Crystal, Case, Theory, Remark, "Common logarithm of the fraction of sites occupied by the intact molecule at equilibrium at 250 °C, disregarding reactions"
"amorphous SiO2 with 4.1 OH per nm², carrying the product of O-H* + Mo(PhEt)2 → O-Mo(PhEt)(PhEt·H)*", "H2 adsorbed, 1.45 nm² supercell, gas pressure 10 Pa", transition-state theory on r2SCAN+rVV10, not checked against measurements; one patch of a glass that a learned potential made; the precursor's own reaction is doubtful; the slab has a lower form, -7.8